We ran hybrid DFT (HSE06) on BaAlBSnO6 [R3] (remark: doubtful: it includes the strain energy of another functional's geometry) and found that its mixing energy relative to BaB2SnO6 and BaAl2SnO6 in the R-3 structure is 157.1 meV atom⁻¹.